DFT results

TaW3Mo4 (Pmmm), Re substituting for Mo (next to 8 W), 1 in 16 | rev-vdW-DF2 | DOS within ~0.4 eV of E_F 0.485 states/eV per atom
Ge8Si5C3 (#8), neutral V_{Si} (site 5 of 5), 48-atom supercell | DFT-PBEsol | DOS within ~0.4 eV of E_F 0.221 states/eV per atom
Co5B2Si (Fmmm), Ir substituting for Co (3-fold site), 1 in 20 | DFT-PBEsol | substitution energy 0.36 eV
CsMgH3 (#166), Na_{Mg} (site 1 of 2), 8.33% Na doping | DFT (r2SCAN) | a-axis length 6.233 angstrom | lattice constant c 22.52 angstrom | ⟨d⟩ from the doped site to its 6 NNs 2.223 angstrom | lattice volume change on a per-atom basis 1.499 %